Simulation summary

compound & system & functional & remark & Sc(attacked)–O(leaving) distance [Å] & Sc–O distance (attacked atom to the molecule's O) [Å] & interatomic distance between the reacting molecule's O and the migrating H [Å] & O···H distance (leaving atom to transferred atom) [Å] \\
\hline
amorphous Sc2O3 & reaction Sc-O + H2O → Sc-OH + H-O of one molecule with one Sc-O bond, at one 2.14 Å bond picked as typical, with the attacked Sc bonded to 6 O, and the leaving O to 4 Sc at angles of 97°, 98° and 118° to the bond, with the molecule beside it, before it reacts & r2SCAN+rVV10 & a learned potential made the glass; other bonds change too & 2.20 & 2.30 & 1.01 & 1.49 \\